First-principles data

r²SCAN+rVV10 with HSE06 band edges predicts that the molybdenum diselenide/PtTeSe vdW heterojunction (remark: this method failed a lab check: barrier for holes) has a ΔE<sub>v</sub> (bottom layer relative to the top layer) of 0.0389 eV.
r²SCAN+rVV10 with HSE06 band edges predicts that Ca(OH)2 on PtTeSe (remark: this method failed a lab check: barrier for holes) has a ΔE<sub>v</sub> (bottom layer relative to the top layer) of 0.602 eV.
r²SCAN+rVV10 with HSE06 band edges gives MgAl2Se4 on MoSi2N4 (remark: this method failed a lab check: barrier for holes) a ΔE<sub>v</sub> (bottom layer relative to the top layer) of -0.641 eV.
r²SCAN+rVV10 with HSE06 band edges predicts that InOCl on MgAl2S4 (remark: this method failed a lab check: barrier for holes) has a ΔE<sub>v</sub> (bottom layer relative to the top layer) of 2.81 eV.
r²SCAN+rVV10 with HSE06 band edges gives the calcium iodide/hafnium disulfide vdW heterojunction (remark: this method failed a lab check: barrier for holes) a ΔE<sub>v</sub> (bottom layer relative to the top layer) of 0.185 eV.
r²SCAN+rVV10 with HSE06 band edges predicts that the MoTeS/PtSeTe vdW heterojunction (remark: unreliable, as it has next to no gap; this method failed a lab check: barrier for holes) has a ΔE<sub>v</sub> (bottom layer relative to the top layer) of 1.20 eV.
r²SCAN+rVV10 with HSE06 band edges predicts that CdI2 on CdPSe3 (remark: this method failed a lab check: barrier for holes) has a ΔE<sub>v</sub> (bottom layer relative to the top layer) of 0.447 eV.
r²SCAN+rVV10 with HSE06 band edges gives the WTeS/tungsten disulfide vdW heterojunction (remark: this method failed a lab check: barrier for holes) a ΔE<sub>v</sub> (bottom layer relative to the top layer) of 0.174 eV.
r²SCAN+rVV10 with HSE06 band edges gives the antimony telluride/hafnium nitride bromide vdW heterojunction (remark: this method failed a lab check: barrier for holes) a ΔE<sub>v</sub> (bottom layer relative to the top layer) of -1.84 eV.
r²SCAN+rVV10 with HSE06 band edges gives the calcium iodide/tungsten ditelluride vdW heterojunction (remark: this method failed a lab check: barrier for holes) a ΔE<sub>v</sub> (bottom layer relative to the top layer) of 2.39 eV.
r²SCAN+rVV10 with HSE06 band edges gives the WSeTe/molybdenum diselenide vdW heterojunction (remark: this method failed a lab check: barrier for holes) a ΔE<sub>v</sub> (bottom layer relative to the top layer) of -0.872 eV.
r²SCAN+rVV10 with HSE06 band edges predicts that the cadmium bromide/cadmium iodide vdW heterojunction (remark: this method failed a lab check: barrier for holes) has a ΔE<sub>v</sub> (bottom layer relative to the top layer) of 1.29 eV.
r²SCAN+rVV10 with HSE06 band edges predicts that MoTeS on MoSe2 (remark: this method failed a lab check: barrier for holes) has a ΔE<sub>v</sub> (bottom layer relative to the top layer) of 0.568 eV.
r²SCAN+rVV10 with HSE06 band edges predicts that the aluminum oxychloride/MoSi<sub>2</sub>N<sub>4</sub> vdW heterojunction (remark: this method failed a lab check: barrier for holes) has a ΔE<sub>v</sub> (bottom layer relative to the top layer) of 2.97 eV.
r²SCAN+rVV10 with HSE06 band edges gives the CdPSe<sub>3</sub>/indium monoselenide vdW heterojunction (remark: this method failed a lab check: barrier for holes) a ΔE<sub>v</sub> (bottom layer relative to the top layer) of -0.218 eV.
r²SCAN+rVV10 with HSE06 band edges gives the magnesium chloride/WTeS vdW heterojunction (remark: this method failed a lab check: barrier for holes) a ΔE<sub>v</sub> (bottom layer relative to the top layer) of 3.17 eV.
r²SCAN+rVV10 with HSE06 band edges predicts that the tin monosulfide/SiH vdW heterojunction (remark: this method failed a lab check: barrier for holes) has a ΔE<sub>v</sub> (bottom layer relative to the top layer) of -0.481 eV.
r²SCAN+rVV10 with HSE06 band edges predicts that LaOI on Mo0.5W0.5S2 (remark: this method failed a lab check: barrier for holes) has a ΔE<sub>v</sub> (bottom layer relative to the top layer) of 0.935 eV.
r²SCAN+rVV10 with HSE06 band edges predicts that Bi2Te2S on MoTeS (remark: this method failed a lab check: barrier for holes) has a ΔE<sub>v</sub> (bottom layer relative to the top layer) of -0.537 eV.
r²SCAN+rVV10 with HSE06 band edges gives the lanthanum oxyiodide/molybdenum ditelluride vdW heterojunction (remark: this method failed a lab check: barrier for holes) a ΔE<sub>v</sub> (bottom layer relative to the top layer) of 1.94 eV.
r²SCAN+rVV10 with HSE06 band edges predicts that the WSeTe/bismuth triiodide vdW heterojunction (remark: unreliable, as it has next to no gap; this method failed a lab check: barrier for holes) has a ΔE<sub>v</sub> (bottom layer relative to the top layer) of -2.13 eV.
r²SCAN+rVV10 with HSE06 band edges gives the palladium disulfide/MoSSe vdW heterojunction (remark: this method failed a lab check: barrier for holes) a ΔE<sub>v</sub> (bottom layer relative to the top layer) of 0.614 eV.
r²SCAN+rVV10 with HSE06 band edges gives WSe2 on BiClTe (remark: this method failed a lab check: barrier for holes) a ΔE<sub>v</sub> (bottom layer relative to the top layer) of -0.707 eV.
r²SCAN+rVV10 with HSE06 band edges predicts that WSeS on SnS2 (remark: this method failed a lab check: barrier for holes) has a ΔE<sub>v</sub> (bottom layer relative to the top layer) of -1.46 eV.